Calculated properties

## MgZnGaAl2 in I4mm
mBEEF results
DOS within ~0.4 eV of E_F: 0.225 states/eV per atom

## AsScTe in P4/nmm, Si atom occupying an As lattice site, 1-in-8 replacement
r2SCAN+SOC results
DOS within ~0.4 eV of E_F: 0.301 states/eV per atom

## face-centered cubic Co, Cd at a substitutional site, 1-in-27 replacement
HSEsol results
DOS within ~0.4 eV of E_F: 0.310 states/eV per atom
spin polarization around the Fermi energy: -51.28 %
total spin magnetic moment of the cell: 48.97 Bohr magnetons
largest local spin magnetic moment μ_spin: 2.045 Bohr magnetons

## CaFe2Al3 in Cmcm
PBEsol results
DOS within ~0.4 eV of E_F: 0.656 states/eV per atom
spin polarization around the Fermi energy: -17.80 %
largest local spin magnetic moment μ_spin: 1.347 Bohr magnetons

## AlHf2N MAX phase, neutral interstitial H atom, simulation box of 32 atoms
AM05 results
DOS within ~0.4 eV of E_F: 0.335 states/eV per atom

## Ag2GaGeSr in I4mm
PBEsol results
DOS within ~0.4 eV of E_F: 0.402 states/eV per atom

## GaOSc3 in P63/mmc, neutral Ga vacancy defect, simulation box of 30 atoms
r2SCAN results
DOS within ~0.4 eV of E_F: 0.915 states/eV per atom

## NTiV in P4/nmm
PBEsol results
DOS within ~0.4 eV of E_F: 0.497 states/eV per atom

## Ru3Ta in C2/m
PBEsol results
DOS within ~0.4 eV of E_F: 1.029 states/eV per atom

## CrMn4Se8 in R-3m, Co atom occupying a Mn lattice site (site 1 of 2), 1-in-8 replacement
r2SCAN results
DOS within ~0.4 eV of E_F: 0.377 states/eV per atom
spin polarization around the Fermi energy: 36.61 %
total spin magnetic moment of the cell: 32.26 Bohr magnetons
largest local spin magnetic moment μ_spin: 4.333 Bohr magnetons

## Al5Pt in I4/mcm, Ir atom occupying a Pt lattice site, 1-in-4 replacement
r2SCAN results
remark: doubtful
DOS within ~0.4 eV of E_F: 0.252 states/eV per atom

## Co4PtNi4 in I4/mmm, neutral Ni vacancy, 27-atom cell
r2SCAN results
DOS within ~0.4 eV of E_F: 0.889 states/eV per atom
spin polarization around the Fermi energy: -67.92 %
total spin magnetic moment of the cell: 32.08 Bohr magnetons
largest local spin magnetic moment μ_spin: 2.071 Bohr magnetons

## YAuBi2 in C2/m
HSE06 results
DOS within ~0.4 eV of E_F: 0.336 states/eV per atom

## Ag2In5 in I4/mmm, Ge substituting for In (site 2 of 3), 1 in 25
r2SCAN results
DOS within ~0.4 eV of E_F: 0.370 states/eV per atom

## Fe2Al3Si in Fd-3m, Cu substituting for Al, 1 in 12
r2SCAN results
DOS within ~0.4 eV of E_F: 0.532 states/eV per atom

## C1b MnNiSb
LDA results
DOS within ~0.4 eV of E_F: 0.319 states/eV per atom
spin polarization around the Fermi energy: 62.37 %
largest local spin magnetic moment μ_spin: 3.732 Bohr magnetons
lab value: ordered moment 3.85 μB (half-Heusler, for Mn, spin moment only, XMCD sum rules)